We ran HSE06 on Ti_W–H_ad complex in free-standing monolayer 2H-WSe2 (remark: the same atoms are lower as another defect; not checked against measurements) and found that its binding energy (positive if they attract) (between neutral defects) is 1.50 eV.